Computed values

When orthorhombic Mn₂SrSiGe in #63 is calculated with PBEsol (remark: doubtful: it relaxed to a cell whose proportions differ from the given one's by over 8%), the average volume per atom is 17.5 Å³ per atom.

When the (010) surface of TlF in Pmmn (13.3 Å film) is calculated with HSE06, the calculated Eg is 4.16 eV.

We ran rVV10 on a sheet of MnAsS4 in C2/m (2 layers) and found that its calculated Eg is 0.00 eV.

When the (110) tetragonal AuMoTi₂ surface in #123 (9.1 Å thick film) is calculated with r2SCAN, the E_vac − EF is 4.38 eV.

We ran PBEsol on stannite HgCu₂SiTe₄ and found that its calculated occupied-unoccupied gap is 0.049 eV.

We ran optB88-vdW on tin replacing zinc (Sn_Zn) in monoclinic AlZnMg₆ in #12 (1/4 substitution) (remark: doubtful: it includes the strain energy of another functional's geometry) and found that its substitution energy is -0.01 eV.

When NbWSi3C5 in P3m1 is calculated with r2SCAN+SOC, the DOS near EF (about ±0.4 eV) is 0.282 states/eV per atom.

When the (110) surface of RuZn4 in I4/m (17.7 Å film) is calculated with HISS, the E_vac − EF is 3.41 eV.

When monoclinic AuAgK₂S₂ in #12 is calculated with PBEsol, the softest optical mode frequency at q = 0 (negative if unstable) is 55.40 cm⁻¹.

When selenium replacing aluminum (Se_Al) in B8 aluminum arsenide (1/18 substitution) is calculated with r2SCAN (remark: doubtful), the substitution energy is 2.12 eV.

When gallium replacing aluminum (Ga_Al) in tetragonal Al₄RhSrSi₂ in #123 (1/16 substitution) is calculated with r2SCAN, the substitution energy is 0.32 eV.

When a substitutional phosphorus dopant (P_C) in 3R graphite (carbon) (1/50 substitution) is calculated with TASK (remark: doubtful), the net spin magnetization integrated over the cell is 0.474 μ_B and the maximum atom-resolved spin moment is 0.063 μ_B.

When the (110) surface of Hf3Zn2 in P4/mmm (9.1 Å film) is calculated with r2SCAN+SOC, the DOS near EF (about ±0.2 eV) is 0.891 states/eV per atom.

When germanium replacing antimony (Ge_Sb) (site 2 of 4) in triclinic Al₂GaPSb₂ in #1 (1/8 substitution) is calculated with r2SCAN, the a-axis lattice constant is 4.118 Å, the unit-cell parameter b is 7.245 Å, the unit cell dimension c is 11.06 Å, the ⟨d⟩ from the doped site to its 4 NNs is 2.463 Å and the change in average atomic volume is -2.104 %.

When tetragonal AlZn₂Ag₉ in #123 is calculated with LDA, the DOS near EF (about ±0.4 eV) is 0.297 states/eV per atom.

When La2PdZn4Ga3 in P-4m2 is calculated with rev-vdW-DF2, the DOS near EF (about ±0.4 eV) is 0.444 states/eV per atom.